Q: What does PBEsol on HSE06 geometries give for a complex of Ti on the Zr site and C on the O site in baddeleyite (ZrO₂) (charge +1, spin 1/2, on the O site with 3 Zr at a mean 2.09 Å, about C1 symmetry, nucleus: C with 1 O at 1.37 Å, 1 Ti at 1.97 Å and 2 Zr at 2.39 to 2.69 Å, part of the defect and with the most spin) (remark: this charge is never the stable one)?
A: The carbon-13 contact hyperfine coupling is 39.0 MHz, the dipolar ¹³C hyperfine coupling constant T (A∥ = a_iso + 2T) is 44.5 MHz and the integrated spin magnetization in the atom's Voronoi volume is 0.505 electrons.

Q: What does HSE06 hybrid DFT give for Li on Zn's site next to Mg on Zn's site in InGaZnO4 (space group P2/m) (Ga and Zn ordered in rows, charge +1, spin 1, about Cs symmetry, nucleus: Mg with 5 O at 1.97 to 2.17 Å, part of the defect, 4.11 Å from the atom with the most spin) (remark: the isotropic part lacks core polarization)?
A: The isotropic HFCC of magnesium-25 is 0.09 MHz and the axial component b of the ²⁵Mg hyperfine tensor (A∥ = A_iso + 2b) is -0.05 MHz.

Task: estimate the r2SCAN meta-GGA result for interstitial H near the interface of amorphous Al2O3 on ZnO(11-20) (0.8 Å into the ZnO from interface 1, bonded to 1 O at charge +1, bonded to 2 Zn at charge -1, Fermi level at the VBM of ZnO, against H2 molecules) (remark: one site in one model; not checked against measurements).
Answer: defect formation energy in charge state 0 2.62 eV and defect formation energy in charge state -1 3.09 eV

Task: estimate the HSE06-D3(BJ)//r2SCAN+rVV10 result for the reaction O-SnMe3* + NH3 → O-SnMe2(NH2)* + CH4 (co-reactant's ligand exchange; following O-H* + SnMe4 → O-SnMe3* + CH4; the grafted Sn is bonded to one O of the surface) on OH-terminated α-cristobalite SiO₂(101) with 4.9 OH nm⁻² as single silanols (1.63 nm² cell) (remark: r2SCAN+rVV10 missed its lab check on barriers; a higher saddle may lie on the way).
Answer: transition-state energy above the adsorbed reactants 1.78 eV, transition-state energy relative to the separated reactants 1.11 eV and Ea,rev, largest minimum-to-saddle rise 1.80 eV

Task: estimate the HSE06 on r2SCAN geometries result for a Ga atom (neighbours O at 1.90, 2.01, 2.01, 2.05 and 2.18 Å; H at 1.73 Å; nearest metal Ga at 2.96 Å; 1.73 Å from the defect) at an O vacancy with one H 3.4 Å away (charge 0; as H on metal; the missing O was bonded to 3 Ga; the metals nearest to the vacant site are Ga at 2.2 Å, Ga at 2.4 Å, Ga at 2.6 Å, Ga at 3.1 Å and Ga at 3.3 Å) in Ga₂O₃ with an amorphous structure (remark: a learned potential made the glass; this form is never the stable one in HSE06).
Answer: local s spin magnetization inside the PAW sphere 0.002 electrons, α minus β p-electron population in the atom's PAW sphere 0.002 electrons and l = 2 spin population in the atom's PAW augmentation sphere 0.002 electrons

Task: estimate the RPBE//rev-vdW-DF2 result for COOH adsorbed on Mo(321) precovered with 1.2 PhEt per nm² (1.67 nm² cell, PhEt: ethylbenzene) (remark: the same calculation in rev-vdW-DF2 missed its lab check on clean surfaces; the clean surface's cell may differ in width).
Answer: coverage-induced change in adsorption energy from the clean surface (positive if weaker) -0.03 eV

Q: What does LAK with a full core hole on r2SCAN geometries give for an O atom (neighbours Ga at 1.85 Å (which has 4 O), In at 2.10 Å (5 O), In at 2.19 Å (5 O), In at 2.64 Å (6 O)) in amorphous In-Ga oxide (In:Ga = 3:1) (defect-free, quenched sample 6, 1 eV broadening, energy scale calibrated to ZnO's measured peak) (remark: such values missed their lab check; a learned potential made the glass)?
A: The X-ray absorption onset E_onset at the O K edge (0.25 Mb criterion) is 531.97 eV, the spectral centroid Ec of the oxygen K-edge absorption in the range 528 to 548 eV is 538.24 eV, the E_peak (O K-edge XAS, peak 1 of 3) is 534.4 eV, the energy of the 2nd of 3 peaks in the O K-edge XANES is 538.3 eV and the energy of the 3rd of 3 peaks in the O K-edge XAS spectrum is 542.5 eV.

Q: What does HISS give for a complex of a H interstitial and a vacancy on the O sublattice in HfZrO₄ (space group Pc, no. 7) (on the O site with 1 Hf + 2 Zr neighbours at a mean 2.11 Å, net spin 0 μB at charge -1 and 1 μB at charge -2, in a metastable form at charge -1)?
A: The total mass-weighted distortion ΔQ (-1/-2) is 3.21 amu^½ Å and the maximum displacement of any atom between the q = -1 and q = -2 geometries is 0.25 Å.

Q: What does G0W0 from r2SCAN + r2SCAN+rVV10 relaxation energies give for a B interstitial in Mg₃CdTe₄ (space group P-43m, no. 215) (an ordered alloy) (remark: a lower state may be missing; spin-orbit coupling matters here, and is left out; the host's gap may be too narrow; not converged with the cell's size; not checked against measurements)?
A: The donor level (1+/0) above Ev is 2.14 eV and the acceptor level (0/1-) above Ev is 2.46 eV.

Q: What does HISS give for Cr on the Al site in rhombohedral LaAlO₃ (net spin 2 μB at charge +1 and 3 μB at charge 0) (remark: such values missed their lab check)?
A: The emission linewidth at 0 K for electron capture by the +1 charge state is 0.60 eV.

Q: What does r2SCAN ΔSCF on r2SCAN+rVV10 geometries give for an I atom (in HI2OTi; bonded to Ti; accepting an H bond from O; one of 2 alike) of the adsorbed product of the step O-TiI3* + H2O → O-TiI2(OH)* + HI (earlier: TiI4 binds at O-H and loses I as HI) on hydroxylated anatase TiO2(001), with 4.7 terminal OH per nm² (coverage 0.78 per nm²) (remark: its lab check passed, but had no case like this; the real surface's full reconstruction is left out; the product may have lower forms)?
A: The binding energy Eb of the iodine 3d5/2 level with respect to the vacuum level of the surface without adsorbates (calibrated to one measured line) is 624.54 eV.

Task: estimate the RPBE ΔSCF on r2SCAN+rVV10 geometries result for a Cl atom (bonded to Al, and to Cu of the surface; Cl-Al 2.17 Å, Cl-surface Cu 2.56 Å; one of 2 alike) of intact adsorbed Al2Cl6 on bare Cu(111) (coverage 1.14 per nm²) (remark: not checked against measurements; partly dissociated, with a bond stretched by over 18%; at best metastable, as a reacted form is lower).
Answer: Cl 2p3/2 binding energy shift relative to Cl bonded to Al in gas-phase Al₂Cl₆ (work function of the adsorbate-free surface added) -2.23 eV

Task: estimate the DFT (PBEsol) result for a Cl interstitial in theta-Al₂O₃ (in the lowest form on its migration path) (remark: a rival form or path lies close; not checked against measurements).
Answer: relaxation volume for q = +1, EF at the VBM 16.1 Å^3 and defect relaxation volume in charge state +1 at EF = E_CBM 23.3 Å^3

Q: What does DFT-LDA give for a two-dimensional NbOCl₂ monolayer with the NbOI₂-type lattice (at -2% strain along the metal-oxygen chain axis with the other axis held, relaxed from a polar start) (remark: not checked against measurements; it has no polar well)?
A: The valence-band maximum (VBM) vs. vacuum above the slab is -6.145 eV and the conduction-band minimum (CBM) measured from the upper-surface vacuum level is -5.524 eV.

Task: estimate the DD-PBE0 on HSE06 geometries result for a complex of a H interstitial and Y on the Hf site in monoclinic HfO₂ (charge +1, spin 1/2, about C1 symmetry, nucleus: Y with 7 O at 2.16 to 2.39 Å, part of the defect, 2.39 Å from the atom with the most spin) (remark: the isotropic part lacks core polarization).
Answer: A_iso(⁸⁹Y) 2.53 MHz and ⁸⁹Y dipolar hyperfine coupling constant T (A∥ = A_iso + 2T) -0.09 MHz

Task: estimate the HSE06 on r2SCAN geometries result for an O atom (bonded to 2 In and 1 Ga; 2.55 Å from the defect) at an O vacancy holding two H (charge 0; as two H on metals; the missing O was bonded to 1 In and 2 Ga; nearest metals Ga at 2.0 Å, Ga at 2.2 Å, In at 2.3 Å, Ga at 2.8 Å and Ga at 3.5 Å) in amorphous indium gallium oxide with an atomic In:Ga ratio of 1:2 (remark: such values missed their lab check; a learned potential made the glass).
Answer: ¹⁷O C_Q 4.98 MHz

Task: estimate the rev-vdW-DF2 result for the elementary step *Ti(CH₃)Cl₃ → *Ti(CH₃)Cl₂ + *Cl on Si-terminated C54-TiSi₂(111) in the presence of 3.7 preadsorbed N(CH₃)₂ per nm² (1.36 nm² cell) (remark: this method missed its lab check on clean surfaces' barriers; the barrier may be far too high, as the path may not begin at the reactant's lowest pose; the saddle has no imaginary mode on a rigid slab; the surface itself rearranges; the layer rearranges into a higher form than its reference, and a lower one may exist; it binds differently on the clean surface).
Answer: transition-state energy relative to that on the clean surface, both referenced to the gas phase 1.07 eV

Task: estimate the PBE0-D3(BJ)/SMD//B3LYP-D4 result for the rupture of the Si–N linkage of Si(NH₂)₃-NH₂, a molecular model of silicon nitride, by HF together with H₃PO₄ in aqueous medium (3 further explicit waters, etchant at 1 mol/L, its parts already together, associative path) (remark: this method missed its lab check; the change with temperature is unreliable; another of the molecules may react from a side branch more easily; ωB97M-V's Si-N barriers are far below those from measured etch rates).
Answer: log10 of the Eyring rate constant per bond (s⁻¹) at 80 °C and 1 M preassociated etchant 6.4 and log10 of the Eyring rate constant per bond (s⁻¹) at 160 °C and 1 M preassociated etchant 7.6

Q: What does HSE06 hybrid DFT give for a complex of Mg on the Si site and B on the Si site in 4H-SiC (space group P6₃mc, no. 186) (on the quasi-cubic site of Si and the quasi-cubic site of Si, net spin 1 μB at charge -2 and 0 μB at charge -3, in a metastable form at charge -3) (remark: the pair isn't bound at some charges; such energies were too low in their lab check)?
A: The vertical emission energy for radiative capture of an electron by the defect in charge state -2 is 0.57 eV, the vertical optical ionization energy, electron to the conduction band, initial charge state -3 is 1.42 eV, the vertical photoluminescence energy for hole capture at charge -3 is 1.72 eV and the Franck-Condon photoionization energy for hole release from charge -2 is 2.57 eV.

Q: What does HSE06 hybrid DFT give for W on Zr's site in ZrSiO4 (space group I41/amd) (remark: spin-orbit coupling matters here, and is left out; less sure for a partly filled d or f shell; the host's gap may be too narrow)?
A: The double donor level (2+/1+) above Ev is 2.54 eV, the double donor level (2+/1+) below Ec is 3.92 eV, the donor level (1+/0) above Ev is 3.97 eV and the donor level (1+/0) below Ec is 2.49 eV.

Q: What does r2SCAN+rVV10//rev-vdW-DF2 give for AlH(CH₃)₂* → AlH(CH₃)* + CH₃* on the (111) face of Al₃Sc, Al/Sc-terminated, with 4.3 N(CH₃)₂ nm⁻² preadsorbed (1.16 nm² cell) (remark: the same calculation in rev-vdW-DF2 missed its lab check on clean surfaces' barriers; the barrier may be far too high, as the path may not begin at the reactant's lowest pose; the surface itself rearranges; it binds differently on the clean surface)?
A: The transition-state energy relative to that on the clean surface, both referenced to the gas phase is 1.01 eV.

Q: What does HSE06 on r2SCAN+rVV10 geometries give for monoclinic Hf₀.₂₅Zr₀.₇₅O₂, space group P21/c, with Ti substituted on 3.12% of the cation sublattice (stress-free, one quasi-random Zr24Hf7TiO64 cell) (remark: not checked against measurements)?
A: The calculated Eg (counting any defect levels) is 4.67 eV.

Q: What does HSE06 hybrid DFT give for a Si atom (bonded to 1 H at 1.55 Å, 2 Si at 2.36 to 2.38 Å and 1 P at 2.37 Å; bonded to the added H and P; 1.3 Å into the Si0.75Ge0.25 from the Si0.75Ge0.25/SiO2 interface at the channel's upper face) at P on Si's site with added H (charge 0; 1.9 Å into the Si0.75Ge0.25 from the Si0.75Ge0.25/SiO2 interface at the channel's upper face) in a stack of HfO₂ with an interfacial layer of SiO₂ on Si₀.₇₅Ge₀.₂₅(001) strained to match silicon (remark: one small model of the interface; the alloy is an ordered stand-in)?
A: The q_IAO(Si) in the ground state is 0.03 e.

Task: estimate the ωB97M-V//r2SCAN+rVV10 result for the reaction Sn* + 4 F* + 2 CH3SH(g) → Sn vacancy + SnF2(SCH3)2(g) + 2 HF(g) at a top Sn atom (originally bonded to 5 O and 1 F) on rutile-structured SnO₂(110) after surface fluorination to 9.3 F/nm² (1.29 nm² cell) (remark: r2SCAN+rVV10 missed its lab check on which materials etch; sensitive to the slab's thickness).
Answer: overall reaction energy per removed atom 5.43 eV